First-principles data

compound, space group, method, avg. distance from Ba to its 14 NNs [angstrom], avg. distance from Sr to its 14 NNs [angstrom]
Ba6Sr2Mg, Cm, r²SCAN, 4.503, 4.488